When an added Sb atom (bonded to 2 O at 1.94 to 1.95 Å and 1 Si at 2.62 Å; 1.7 Å into the amorphous SiO2 from the interface) at a Si dangling bond (backed by two O and one Si) with Sb in place of the Si (charge 0; 1.7 Å into the amorphous SiO2 from the interface) in a stack of SiO$_{2}$ film on the Si(110) substrate is calculated with r2SCAN ΔSCF on HSE06 geometries (remark: atoms' shifts narrowly missed their lab check; one small model of the interface), the difference of the Sb 3d binding energy from that of gaseous SbH3 (the solid's counted from the valence band maximum of Si, and the gas's from the vacuum level) is -6.27 eV.